Crystal; System; Functional; Remark; Result
*SiCl₂OCH(CH₃)₂ → *CH₃CH(CH₃)O + *SiCl₂ on the Si-terminated (111) facet of C54-TiSi₂; -; rev-vdW-DF2; not checked against measurements; ΔE_r (each adsorbed species calculated separately) 0.43 eV
[Si(C₄H₃O₆)(OH)₃]²⁻(aq); "trigonal bipyramidal, singlet, ligand bound by 1 alcohol O and 1 carboxyl O, protonated at alcohol O; ligand, in any protonation state: L-tartrate"; B3LYP-D4/C-PCM with no outer waters; -; highest vibrational wavenumber in the harmonic approximation 3835 1/cm
the Σ33 (714)[11-2] symmetric tilt grain boundary in fcc Ir; -; r2SCAN; this method missed its lab check; "E_GB 1.909 J/m2; V_xs/A 0.41 Å"
the gas-phase dissociative electron attachment e⁻ + W(NtBu)(NMe2)2 → W(NtBu)(NMe2) + NMe2⁻; -; PBE0-D3(BJ)//ωB97X-D3(BJ); "not checked against measurements; a ground state's spin is unsure"; minimum energy thermochemically required for the reaction at 0 K 3.47 eV
RuO₄ adsorbate on a clean RuAl(110) substrate; adsorbed as the whole molecule, 1.00 per square nanometre; r²SCAN+rVV10; "this method missed its lab check; partly dissociated, with a bond stretched by over 18%; at best metastable, as a reacted form is lower in r2SCAN+rVV10"; adsorption energy (negative if bound) -6.37 eV
clean rutile-SnO₂(110) slab; "surface Sn atom (bonded to 6 O; 1.2 Å below the surface's top heavy atom; one of 6 alike)"; HSE06 ΔSCF on r²SCAN+rVV10 geometries; its lab check passed, but had no case like this; Sn 3d5/2 chemical shift referenced to the substrate's own Sn 3d5/2 line -0.64 eV
(001)-oriented polar orthorhombic ZrO₂ (space group Pca2_1) between short-circuited hafnium-terminated HfN(111) electrodes; d = 8 cation planes, B1-phase HfN strained to be commensurate with the film, one domain, abrupt junctions, P referred to the cubic fluorite parent phase; PBEsol on r²SCAN+rVV10 geometries; "the same calculation in r2SCAN+rVV10 missed its lab check; a band edge is near the Fermi level in r2SCAN+rVV10, so carriers may spill into the film; includes any change in the interface's bonding"; Δφ_Bn on switching P from pointing toward the electrode to pointing away from it 0.59 eV
reaction BC* → B* + C* on Si-terminated IrSi(011) (axes b < a < c); -; rev-vdW-DF2; "not checked against measurements; the surface itself rearranges"; ΔE_r (each adsorbed species calculated separately) 0.97 eV